{"formula": "2H-WSSe", "sg": "P6_3mc", "case": "point defect Sb_Se, 1 out of 8", "xc": "PBE+D3(BJ)", "lattice parameter a [angstrom]": 3.218, "c-axis lattice parameter [angstrom]": 12.52, "average bond length at the dopant site (3 nearest neighbors) [angstrom]": 2.773, "ΔV_atom/V_atom [%]": 0.965}
{"formula": "monoclinic HfO2", "case": "(001)-oriented surface, slab thickness = 5.2 Å", "xc": "PBEsol", "ionization potential [eV]": 7.18}
{"formula": "ZrO2", "case": "(101) film, about 15 Å thick", "xc": "PBE", "E_vac − E_CBM [eV]": 3.22}
{"formula": "θ-Ga2Cu", "case": "(001)-oriented surface, slab thickness = 11.5 Å", "xc": "LDA", "remark": "doubtful: it includes the strain energy of another functional's geometry", "E_surf [J/m²]": 1.21}
{"formula": "orthorhombic NbTiGe4", "sg": "F222", "case": "(110)-oriented surface, slab thickness = 4.3 Å", "xc": "r2SCAN", "remark": "doubtful: it includes the strain energy of another functional's geometry", "E_surf [J/m²]": 1.30}
{"formula": "A15 SnTa3", "case": "point defect Hf_Ta, doped with 8.33% hafnium", "xc": "PBEsol", "lattice parameter a [angstrom]": 5.282, "average bond length at the dopant site (14 nearest neighbors) [angstrom]": 3.085, "ΔV_atom/V_atom [%]": 1.100}
{"formula": "BiFe2AlO6", "sg": "R3", "case": "neutral Li interstitial, 40-atom cell, from the pure elements", "xc": "PBE", "defect formation energy [eV]": -1.65}
{"formula": "α-Ta", "case": "(111)-oriented surface, slab thickness = 7.6 Å", "xc": "LDA", "remark": "doubtful: it includes the strain energy of another functional's geometry", "E_surf [J/m²]": 3.07, "observed": "Ta (bcc, Im-3m): mean surface energy = 2.8 J/m²"}
{"formula": "ordered Sc0.5In0.5N", "case": "slab model of the (010) surface, roughly 8 Å in thickness, a {110} face of the cubic parent, outermost scandium substituted with gallium", "xc": "HSE06", "remark": "doubtful: this k-mesh is coarse for a metal", "work function [eV]": 5.05}
{"formula": "hexagonal GaTi2", "sg": "P6_3/mmc", "xc": "PBEsol", "density of states within about 0.2 eV of the Fermi energy [states/eV per atom]": 1.155}
{"formula": "monoclinic ordered SnS1.5Se0.5", "sg": "C2/m", "xc": "TPSS", "remark": "doubtful: it includes the strain energy of another functional's geometry", "E_form [eV/atom]": -0.41}
{"formula": "monoclinic SnZnO3", "sg": "C2/m", "xc": "SevenNet-0 (machine-learned potential)", "atomic volume [A^3/atom]": 12.7}
{"formula": "rhombohedral CrW4", "sg": "R-3m", "xc": "PW91", "calculated E_gap [eV]": 0.00}
{"formula": "monoclinic MoCoS2Se2", "sg": "Cm", "xc": "rev-vdW-DF2", "average layer-to-layer distance [angstrom]": 5.979}
{"formula": "monoclinic B6P5As", "sg": "Cm", "xc": "GFN1-xTB (tight binding)", "incompressibility [GPa]": 161}
{"formula": "ZrTa2C3", "sg": "P-3m1", "case": "(10-10) surface, 8.3 Å film", "xc": "optB88-vdW", "density of states within about 0.2 eV of the Fermi energy [states/eV per atom]": 0.349}